Computed values

transition-state theory on rev-vdW-DF2//r2SCAN+rVV10 (no better than guessing on published processes) run on TiN(111) with a full O layer on the sites of the next N layer and one third of the O terminated by H, versus amorphous SiO₂ (4.1 OH/nm²), initial uptake of tricarbonyl(trimethylenemethane)ruthenium with no inhibitor, p_precursor = 10 Pa (remark: this method missed its lab check on sticking probabilities; first steps on ideal surfaces, not a film's selectivity; one patch of a glass that a learned potential made; the reference surface relaxed to a lower form; the slab has a lower form; this approach missed its lab check on selectivity; uptake on oxidised TiN may be too low) finished: log₁₀ of the uptake selectivity ratio, oxidized TiN over SiO₂, at 150 °C = -7.4